DFT results

[r2SCAN with HSE06 band edges] cuspidine-type Pr₄Ga₂O₉, Er incorporated on the Pr sublattice, 4e site at (0.47, 0.59, 0.19), most favorable growth conditions for the defect: ΔH_f (E_F = E_VBM + E_g/2) = 0.36 eV
[r2SCAN with HSE06 band edges] germanium (Ge), substitutional Y, in the growth regime where the defect forms most readily: ΔH_f (E_F = E_VBM + E_g/2) = 3.12 eV
[r2SCAN+rVV10] Y₅BiTe₅(001) in No. 12, YTe-terminated, with YTe and YBi beneath: vacuum work function = 2.7 eV
[DFT (r2SCAN)] BiMg₂MnO₆(0001) in No. 146, Mg-terminated, with 3 O and Mn beneath and, on the other side, Bi-terminated, with 3 O beneath: γ_avg = 0.58 J m-2, directionally averaged mean tensile surface stress f = 1.8 N/m